Within DFT (r2SCAN), Si substituting for Mo at the Σ5 (310)[001] symmetric tilt grain boundary in bcc Mo (one Si atom per 0.31 nm² of boundary, pulled along its normal at 0 K with the lateral lattice held, 52-site bicrystal 5.2 Å across at its narrowest with boundaries 13 Å apart, strain counted from the clean bicrystal's length) is found to have a distance between the Mo-Mo neighbours that the load stretches most (at 0% strain) of 2.80 Å and a largest void radius r_void to the nearest atomic center at ε = 0% of 2.1 Å.